Computed values

* Li-Mg-Pt-Sn compound LiMgPtSn (F-43m): DFT-LDA ΔEf -0.7 eV/atom
* La-Ca-Al compound La2CaAl (P4mm): MACE-MPA-0 (machine-learned potential) ΔEf -0.1 eV/atom